Calculated properties

At the r²SCAN level, Pd2ZrAl in P63/mmc shows a density of 8.05 g/cc, a formation energy with respect to competing phases of -18 meV per atom, a crystal binding energy relative to isolated atoms of 5.23 eV per atom and a Fermi-level density of states of 0.68 per eV per atom.

At the r²SCAN level, LaScSi in I4/mmm shows a density of 4.57 g/cc, a formation energy with respect to competing phases of -30 meV per atom, a crystal binding energy relative to isolated atoms of 4.91 eV per atom and a Fermi-level density of states of 0.55 per eV per atom.